Calculated properties

[r2SCAN meta-GGA] Zn2PCl (space group I-42d): field gradient Vzz (Zn) = -14.8 ×10²¹ V/m², field gradient's asymmetry (Zn) = 0.27, quadrupole coupling size (Zn) = 43.7 MHz, highest NQR line (Zn) = 12.9 MHz, field gradient Vzz (P) = 0.078 ×10²¹ V/m², field gradient's asymmetry (P) = 0.00
[r2SCAN meta-GGA] Mg6AgAu5 (space group Cmmm): states at the Fermi level = 0.26 per eV per atom